Calculated properties

* FeKSSe in No. 3, neutral point defect V_K (site 1 of 2), 48-atom supercell, elemental reference states: DFT-LDA (remark: doubtful: it includes the strain energy of another functional's geometry) formation energy 2.9 eV
* Hf2AlN MAX phase in P63/mmc, neutral N-on-Al antisite, 32-atom cell, from the pure elements: DFT (PBEsol) formation energy 1.3 eV